DFT results

Calculations on NaCu2(SO4)2(OH)·H2O (Cm) with DFT-r2SCAN yield a computed minimum direct band gap of 1.60 eV. With DFT-HSE06, we obtain for Mn2CdTl3F9 (P-3m1) a computed minimum direct band gap of 3.93 eV and a computed band gap including spin-orbit coupling of 3.76 eV. Calculations on Ho2CeNa3S6 (C2/m) with DFT-HSE06 (remark: 4f levels left out) yield a computed minimum direct band gap of 2.94 eV. Calculations on Ba3Na4As4 (Immm) with DFT-HSE06 yield a computed minimum direct band gap of 0.76 eV and a computed band gap including spin-orbit coupling of 0.53 eV.